DFT results

According to LAK on r2SCAN geometries, an O atom (bonded to 1 In, 1 Ga and 2 Zn at 1.86 to 2.16 Å) in low-density amorphous InGaZnO4 (5.53 g/cm³) (pristine, quenched model 4) (remark: such values missed their lab check; a learned potential made the glass) has a ¹⁷O QCC (C_Q) of 3.03 MHz.